Q: What does r2SCAN on r2SCAN+rVV10 geometries give for a surface Ru atom (bonded to H and 9 Ru, and to C of the adsorbate; 0.1 Å above the adsorbate-free surface's top heavy atom; one of 2 alike) beside the adsorbed product of the step Ru(EtCp)2 → C14H17Ru* + H* (Ru(EtCp)2 dissociates at a C-H bond of an ethyl's CH3) on bare Ru(0001) (coverage 0.99 per nm²) (remark: the product may have lower forms)?
A: The ground-state Bader charge of Ru is 0.17 e and the q_Bader(Ru) with the core hole (hole charge included) is -0.15 e.